Computed values

ZrPdSe2 (P21/c, #14) by r2SCAN + spin-orbit coupling => spin-orbit-induced spin splitting in the valence band 0.00 meV, k-linear spin-splitting coefficient of the valence band 0.00 eV Å, conduction band spin-splitting energy 0.00 meV, spin-splitting coefficient αCB 0.00 eV Å
C8H18N10S2 (P-1, #2) by r2SCAN + spin-orbit coupling => spin-orbit-induced spin splitting in the valence band 0.00 meV, k-linear spin-splitting coefficient of the valence band 0.00 eV Å, conduction band spin-splitting energy 0.00 meV, spin-splitting coefficient αCB 0.00 eV Å
Rb5YO4 (Pmmn) by r2SCAN + spin-orbit coupling => spin-orbit-induced spin splitting in the valence band 0.00 meV, k-linear spin-splitting coefficient of the valence band 0.00 eV Å, conduction band spin-splitting energy 0.00 meV, spin-splitting coefficient αCB 0.00 eV Å
Zn2CdMg2Te5 (I-4m2, #119) by r2SCAN + spin-orbit coupling => spin-orbit-induced spin splitting in the valence band 0.00 meV, conduction band spin-splitting energy 0.00 meV, spin-splitting coefficient αCB 0.09 eV Å
C4H5FO2 (P21/c, #14) by r2SCAN + spin-orbit coupling => spin-orbit-induced spin splitting in the valence band 0.00 meV, k-linear spin-splitting coefficient of the valence band 0.00 eV Å, conduction band spin-splitting energy 0.00 meV, spin-splitting coefficient αCB 0.00 eV Å
LiSc2NbN4 (Fmm2) by r2SCAN + spin-orbit coupling => spin-orbit-induced spin splitting in the valence band 0.00 meV, conduction band spin-splitting energy 0.00 meV
CaCs2IBr3 (Immm, #71) by r2SCAN + spin-orbit coupling => spin-orbit-induced spin splitting in the valence band 0.00 meV, k-linear spin-splitting coefficient of the valence band 0.00 eV Å, conduction band spin-splitting energy 0.00 meV, spin-splitting coefficient αCB 0.00 eV Å
HfMgSr2S5 (Cmc21, #36) by r2SCAN + spin-orbit coupling => spin-orbit-induced spin splitting in the valence band 0.00 meV, k-linear spin-splitting coefficient of the valence band 0.05 eV Å, conduction band spin-splitting energy 0.00 meV
MgSe2 (Pnnm, #58) by r2SCAN + spin-orbit coupling => spin-orbit-induced spin splitting in the valence band 0.00 meV, k-linear spin-splitting coefficient of the valence band 0.00 eV Å, conduction band spin-splitting energy 0.00 meV, spin-splitting coefficient αCB 0.00 eV Å
C15H10ClFO3S (P-1, #2) by r2SCAN + spin-orbit coupling => spin-orbit-induced spin splitting in the valence band 0.00 meV, k-linear spin-splitting coefficient of the valence band 0.00 eV Å, conduction band spin-splitting energy 0.00 meV, spin-splitting coefficient αCB 0.00 eV Å
C11H7ClO3 (P-1) by r2SCAN + spin-orbit coupling => spin-orbit-induced spin splitting in the valence band 0.00 meV, k-linear spin-splitting coefficient of the valence band 0.00 eV Å, conduction band spin-splitting energy 0.00 meV, spin-splitting coefficient αCB 0.00 eV Å
C22H30O4S2Si2 (P-1, #2) by r2SCAN + spin-orbit coupling => spin-orbit-induced spin splitting in the valence band 0.00 meV, k-linear spin-splitting coefficient of the valence band 0.00 eV Å, conduction band spin-splitting energy 0.00 meV, spin-splitting coefficient αCB 0.00 eV Å
BaGeO3 (C2/c, #15) by r2SCAN + spin-orbit coupling => spin-orbit-induced spin splitting in the valence band 0.00 meV, k-linear spin-splitting coefficient of the valence band 0.00 eV Å, conduction band spin-splitting energy 0.00 meV, spin-splitting coefficient αCB 0.00 eV Å
Au2K2P2Se6 (C2/m, #12) by r2SCAN + spin-orbit coupling => spin-orbit-induced spin splitting in the valence band 0.00 meV, k-linear spin-splitting coefficient of the valence band 0.00 eV Å, conduction band spin-splitting energy 0.00 meV, spin-splitting coefficient αCB 0.00 eV Å
C14H12Cl2Te2 (C2/c, #15) by r2SCAN + spin-orbit coupling => spin-orbit-induced spin splitting in the valence band 0.00 meV, k-linear spin-splitting coefficient of the valence band 0.00 eV Å, conduction band spin-splitting energy 0.00 meV, spin-splitting coefficient αCB 0.00 eV Å
C16H12FIO2S (P-1) by r2SCAN + spin-orbit coupling => spin-orbit-induced spin splitting in the valence band 0.00 meV, k-linear spin-splitting coefficient of the valence band 0.00 eV Å, conduction band spin-splitting energy 0.00 meV, spin-splitting coefficient αCB 0.00 eV Å